{"formula": "tetragonal zirconia", "case": "aluminum interstitial (Al(i)), defect formation energy minimized over growth conditions", "xc": "r2SCAN with HSE06 band edges", "remark": "further charges may be stable", "formation energy with Fermi level at valence band top (charge +3) [eV]": -9.60, "formation energy with Fermi level at valence band top (charge +2) [eV]": -4.74, "formation energy with Fermi level at valence band top (charge +1) [eV]": 0.31}
{"formula": "Na3DyCl6", "sg": "P21/c", "case": "hafnium replacing dysprosium (HfDy)", "xc": "r2SCAN+rVV10 with HSE06 band edges", "remark": "further charges may be stable", "unpaired electrons outside 4f shells (charge +1)": 0.00, "unpaired electrons outside 4f shells (charge 0)": 1, "unpaired electrons outside 4f shells (charge -1)": 2}